Computed values

[GGA-PBEsol] (NH₂ + H)/AlN(101̄0) at full coverage (one NH₂ atop each surface Al, one H atop each surface N), band of the C-H stretch of CH2 bonded to C and N (the 3rd highest in wavenumber of 3 such; 4 modes per cell) at the reacting site after the step N-H* + Hf(NEtMe)4 → N-Hf(NEtMe)3* + HNEtMe, cell area 0.9 nm² (remark: the product may have lower forms): intensity-weighted mean harmonic frequency = 2815 cm⁻¹